Simulation summary

HSE06 predicts that orthorhombic WNbB (Cmcm, #63) has a density of states within about 0.2 eV of the Fermi level of 0.258 states/eV per atom. r2SCAN gives a (001) slab of orthorhombic TaZr2Ge6 (C222, #21) (13.9 Å thick layer) a density of states within about 0.2 eV of the Fermi level of 0.452 states/eV per atom. v2-sregTM predicts that hexagonal Pt5Fe (P-62m, #189) has a density of states within about 0.2 eV of the Fermi level of 0.886 states/eV per atom, a spin polarisation near the Fermi level of -16.92 % and a largest spin moment on one atom of 3.317 μB. WC predicts that a (10-10) slab of hexagonal Al2MgB6 (P6/mmm, #191) (18.2 Å thick layer) has a density of states within about 0.2 eV of the Fermi level of 0.142 states/eV per atom. r2SCAN gives BaMg2Zn2Ge2 (R-3m) a density of states within about 0.2 eV of the Fermi level of 0.222 states/eV per atom. r²SCAN+SOC gives a (001) slab of orthorhombic PdPtMg3 (Cmcm, #63) (9.1 Å thick layer) a density of states within about 0.2 eV of the Fermi level of 0.370 states/eV per atom. mBEEF gives a (100) film of Mg2Zn2Al (about 13 Å thick (on the ordered crystal's own axes)) a density of states within about 0.2 eV of the Fermi level of 0.428 states/eV per atom. HSE06 predicts that the (11-20) surface of Mg2BiN (R-3m) (9.9 Å film) has a density of states within about 0.2 eV of the Fermi level of 0.236 states/eV per atom. HISS gives a (110) surface slab of In4Eu (approximately 9 Å thick, with Tl on the outermost In sites) a density of states within about 0.2 eV of the Fermi level of 0.289 states/eV per atom and a largest spin moment on one atom of 7.021 μB. PBEsol gives a (11-20) slab of rhombohedral InRh2Ba (R-3m, #166) (6.9 Å thick layer) a density of states within about 0.2 eV of the Fermi level of 0.677 states/eV per atom. r2SCAN gives the (100) surface of Hf4Fe (I4/m) (3.8 Å film) a density of states within about 0.2 eV of the Fermi level of 0.787 states/eV per atom, a spin polarisation near the Fermi level of -31.52 % and a largest spin moment on one atom of 2.788 μB. PBEsol predicts that the (101) surface of Hf2AgZn2 (P4/mbm) (10.2 Å film) has a density of states within about 0.2 eV of the Fermi level of 0.799 states/eV per atom. r2SCAN gives a (100) slab of monoclinic AlAu2Ca2 (C2/c, #15) (14.8 Å thick layer) a density of states within about 0.2 eV of the Fermi level of 0.480 states/eV per atom. HSE06+D3(BJ) predicts that rhombohedral NbS2 (R3m, #160) has a density of states within about 0.2 eV of the Fermi level of 0.519 states/eV per atom. r2SCAN predicts that a (110) slab of tetragonal Al4ScY5 (P4/mmm, #123) (5.0 Å thick layer) (remark: doubtful) has a density of states within about 0.2 eV of the Fermi level of 0.969 states/eV per atom. LDA predicts that a (10-11) slab of D019 SnTi3 (P63/mmc, #194) (10.3 Å thick layer) has a density of states within about 0.2 eV of the Fermi level of 1.394 states/eV per atom. r2SCAN gives the (110) surface of orthorhombic PtSi (Pnma) (4.5 Å film) (remark: doubtful) a density of states within about 0.2 eV of the Fermi level of 0.374 states/eV per atom. r2SCAN gives a (110) slab of tetragonal In2YBa (P4/mmm, #123) (11.0 Å thick layer) a density of states within about 0.2 eV of the Fermi level of 0.489 states/eV per atom. HSE06 predicts that a (100) slab of tetragonal IrB (P4/nmm, #129) (4.3 Å thick layer) (remark: doubtful) has a density of states within about 0.2 eV of the Fermi level of 0.397 states/eV per atom. MGGAC gives a (0001) slab of rhombohedral W5Nb2 (R-3m, #166) (12.9 Å thick layer) a density of states within about 0.2 eV of the Fermi level of 0.615 states/eV per atom. r²SCAN+SOC predicts that a (110) slab of tetragonal PtRu3GeSi3 (P4mm, #99) (4.2 Å thick layer) (remark: doubtful) has a density of states within about 0.2 eV of the Fermi level of 0.502 states/eV per atom. HSE12 gives the (001) surface of NbNi4 (Imma) (18.3 Å film) a density of states within about 0.2 eV of the Fermi level of 0.279 states/eV per atom. PBEsol gives a (110) slab of tetragonal CuY2Ca (P4/mmm, #123) (4.9 Å thick layer) a density of states within about 0.2 eV of the Fermi level of 0.966 states/eV per atom. HSE06 predicts that a (101) slab of tetragonal Al3CuCo2 (P4/mmm, #123) (13.4 Å thick layer) (remark: doubtful: the cells may be in different spin or electronic states, so their differences needn't come from the stated change) has a density of states within about 0.2 eV of the Fermi level of 0.274 states/eV per atom.